According to r2SCAN+rVV10, Tl3Tm2SbS6 (C2/m) has an average volume per atom of 25 Å³/atom. According to r²SCAN, Sr2PtSn2 (C2/m) has an ε_2 at 3 eV excluding the intraband (Drude) term of 9.3 and an ε_2 at 5 eV excluding the intraband (Drude) term of 5.4. At the r²SCAN level, Ba₂PdAg (P4/mmm, No. 123) shows a computed electronic band gap of 0.0 eV. According to r²SCAN, Ca₄PdCu₃ (Pmm2, No. 25) has a ρ × λ (worst axis) of 34.4 ×10⁻¹⁶ Ω m².